First-principles data

With r²SCAN, we obtain for La3RuAu2 (Cmmm) an interband imaginary permittivity ε″ at 0.5 eV of 85, an interband imaginary permittivity ε″ at 0.75 eV of 45, an interband imaginary permittivity ε″ at 1 eV of 23, an interband imaginary permittivity ε″ at 1.25 eV of 18, an interband imaginary permittivity ε″ at 1.5 eV of 19 and an interband imaginary permittivity ε″ at 2 eV of 21.
With r²SCAN, we obtain for InGa4Al (C2/m) an interband imaginary permittivity ε″ at 3 eV of 14 and an interband imaginary permittivity ε″ at 5 eV of 2.7.
Calculations on Au4Sb2Te3 (C2/m) with r2SCAN+rVV10 yield an interband imaginary permittivity ε″ at 3 eV of 8.1 and an interband imaginary permittivity ε″ at 5 eV of 3.7.
With r2SCAN+rVV10, we obtain for Ti3NbS8 (R-3m) an interband imaginary permittivity ε″ at 3 eV of 3.0 and an interband imaginary permittivity ε″ at 5 eV of 9.0.
Calculations on ordered Sr0.5Ca0.5LaSe2 (P2/m) with r2SCAN+rVV10 yield an interband imaginary permittivity ε″ at 3 eV of 0.74 and an interband imaginary permittivity ε″ at 5 eV of 7.2.
With r²SCAN, we obtain for YPd4Ga6 (P-6m2) an interband imaginary permittivity ε″ at 3 eV of 8.7 and an interband imaginary permittivity ε″ at 5 eV of 7.0.
Calculations on Ca2LaRh (Pnma) with r²SCAN yield an interband imaginary permittivity ε″ at 0.5 eV of 70, an interband imaginary permittivity ε″ at 0.75 eV of 42, an interband imaginary permittivity ε″ at 1 eV of 32, an interband imaginary permittivity ε″ at 1.25 eV of 23, an interband imaginary permittivity ε″ at 1.5 eV of 18 and an interband imaginary permittivity ε″ at 2 eV of 13.
With r²SCAN, we obtain for Nb4AlSnC2 (P-6m2) an interband imaginary permittivity ε″ at 0.5 eV of 44, an interband imaginary permittivity ε″ at 0.75 eV of 38, an interband imaginary permittivity ε″ at 1 eV of 40, an interband imaginary permittivity ε″ at 1.25 eV of 27, an interband imaginary permittivity ε″ at 1.5 eV of 17 and an interband imaginary permittivity ε″ at 2 eV of 17.
With r2SCAN+rVV10, we obtain for rock-salt holmium monotelluride (Fm-3m) an interband imaginary permittivity ε″ at 3 eV of 2.0 and an interband imaginary permittivity ε″ at 5 eV of 9.0.
With r²SCAN, we obtain for Ti5NbRu4 (P4/mmm) an interband imaginary permittivity ε″ at 0.5 eV of 55, an interband imaginary permittivity ε″ at 0.75 eV of 39, an interband imaginary permittivity ε″ at 1 eV of 27, an interband imaginary permittivity ε″ at 1.25 eV of 26, an interband imaginary permittivity ε″ at 1.5 eV of 25 and an interband imaginary permittivity ε″ at 2 eV of 36.
Calculations on Mg7In3 (C2/m) with r²SCAN yield an interband imaginary permittivity ε″ at 3 eV of 5.6 and an interband imaginary permittivity ε″ at 5 eV of 1.0.
With r²SCAN, we obtain for Sr2CuZn4Si3 (P-4m2) an interband imaginary permittivity ε″ at 0.5 eV of 27, an interband imaginary permittivity ε″ at 0.75 eV of 18, an interband imaginary permittivity ε″ at 1 eV of 20, an interband imaginary permittivity ε″ at 1.25 eV of 17, an interband imaginary permittivity ε″ at 1.5 eV of 13 and an interband imaginary permittivity ε″ at 2 eV of 17.
Calculations on Sr2CaPd (Cmcm) with r²SCAN yield an interband imaginary permittivity ε″ at 0.5 eV of 82, an interband imaginary permittivity ε″ at 0.75 eV of 49, an interband imaginary permittivity ε″ at 1 eV of 29, an interband imaginary permittivity ε″ at 1.25 eV of 17, an interband imaginary permittivity ε″ at 1.5 eV of 13 and an interband imaginary permittivity ε″ at 2 eV of 6.3.
With r²SCAN, we obtain for La6NiGa2 (P-62m) an interband imaginary permittivity ε″ at 3 eV of 9.8 and an interband imaginary permittivity ε″ at 5 eV of 5.4.
With r²SCAN, we obtain for TaVW3 (Cmcm) an interband imaginary permittivity ε″ at 3 eV of 20 and an interband imaginary permittivity ε″ at 5 eV of 21.
Calculations on Ti2Zn3Ga3 (Pmmm) with r²SCAN yield an interband imaginary permittivity ε″ at 3 eV of 14 and an interband imaginary permittivity ε″ at 5 eV of 17.